With PBE, we obtain for 14H-silicon carbide an electron effective mass of 0.47 m0. When SiC (phase not stated) is measured, the electron mass is 0.6 m_e (mean value).
Calculations on Ga2Al3P4As [R3m] (on the lattice of In2Al3P4As) with PBEsol yield an electron effective mass of 0.11 m0.
With PBE+D3(BJ), we obtain for ordered In₀.₇₅Ga₀.₂₅Se₀.₇₅S₀.₂₅ [#156] (-1.5% biaxial strain in the (0001) plane) an electron effective mass of 0.11 m0.
With LDA, we obtain for SnSi₅C₆ [#5] an electron effective mass of 0.29 m0.
With LDA, we obtain for CdZn3S2Te2 [P-4m2] (-1.6% biaxial strain in the (001) plane) an electron effective mass of 0.10 m0.
With AM05, we obtain for Cd₃SSe₂ [#119] an electron effective mass of 0.07 m0.
Calculations on ordered LiTa₀.₅Nb₀.₅O₃ [#146] (+3.6% uniaxial strain along [0001]) with PBEsol yield an electron effective mass of 1.28 m0.
Calculations on ScGe2SbTe5 [P3m1] with r²SCAN yield an electron effective mass of 0.21 m0.
Calculations on TiCSi2O8 [C2] with PBE (remark: doubtful) yield an electron effective mass of 4.99 m0.
Calculations on AgGaSeS [I212121] (-2% biaxial strain in the (001) plane) with r²SCAN yield an electron effective mass of 0.14 m0.
Calculations on InScYN₃ [#12] with PBEsol yield an electron effective mass of 0.40 m0.
Calculations on AlGaS₃ [#9] (-0.75% biaxial strain in the (001) plane) with PBE yield an electron effective mass of 0.39 m0.
With r²SCAN+D3(BJ)-ATM, we obtain for HfMgSi₂O₇ [#5] (-1.2% biaxial strain in the (010) plane) an electron effective mass of 0.79 m0.
Calculations on ferroelectric lithium niobate (+1% uniaxial strain along [1-100], other dimensions held) with PBE (remark: doubtful) yield an electron effective mass of 1.14 m0.
With PBE+D3, we obtain for ordered CdS₀.₂₅Se₀.₂₅Te₀.₅ [#6] (at 1.5 GPa) an electron effective mass of 0.06 m0.
Calculations on WCdSr₂O₆ [#44] with r²SCAN (remark: doubtful) yield an electron effective mass of 2.14 m0.
Calculations on Hf₂BiLiO₆ [#146] with PBEsol yield an electron effective mass of 0.62 m0.
Calculations on ordered PbHf₀.₅Zr₀.₅O₃ [#123] with LDA (remark: doubtful) yield an electron effective mass of 0.26 m0.
With r²SCAN, we obtain for diopside (calcium magnesium metasilicate) [#15] (+1% biaxial strain in the (001) plane) an electron effective mass of 0.45 m0.
With PBEsol, we obtain for a nanosheet of ordered W₀.₅Mo₀.₅O₃ (-1% biaxial strain in its plane) an electron effective mass of 0.41 m0.
With mBJ, we obtain for ordered Al₀.₇₅In₀.₂₅N [#8] (-0.75% uniaxial strain along [010]) an electron effective mass of 0.30 m0.
Calculations on SnZrBa₂O₆ [#12] (on the lattice of Pb2ZrSnO6) with r²SCAN yield an electron effective mass of 0.40 m0.
With PBEsol, we obtain for baddeleyite-type titanium dioxide [#14] an electron effective mass of 1.80 m0. In experiments on TiO2 (anatase, I41/amd), the electron mass is 1 m_e (smallest effective mass, slightly oxygen-deficient).
With r²SCAN, we obtain for Zn3S2Se [I-4m2] (-1.5% biaxial strain in the (001) plane, other dimensions held) an electron effective mass of 0.18 m0.
Calculations on TaScSr₂O₆ [#123] (+1.8% shear strain between [110] and [001]) with PBEsol (remark: doubtful) yield an electron effective mass of 0.43 m0.
With r²SCAN+rVV10, we obtain for ZnNiO₂ [#1] an electron effective mass of 0.26 m0.
Calculations on ordered Al₀.₅In₀.₅GaS₃ [#146] (-1.2% biaxial strain in the (0001) plane) with PBEsol yield an electron effective mass of 0.12 m0.
With r²SCAN, we obtain for lithium hexafluoroarsenate [#148] an electron effective mass of 1.18 m0.
With r²SCAN, we obtain for yttrium niobate [#115] (remark: doubtful) an electron effective mass of 0.69 m0.
Calculations on Ta₂ScYO₈ [#3] with PBE (remark: doubtful) yield an electron effective mass of 1.79 m0.
With PBE, we obtain for rutile GeO2 [P42/mnm] (-1% biaxial strain in the (001) plane) an electron effective mass of 0.21 m0.
Calculations on ordered Zr₀.₅Ti₀.₅O₂ [#31] (+6.75% shear strain between [100] and [010]) with PBEsol yield an electron effective mass of 0.93 m0.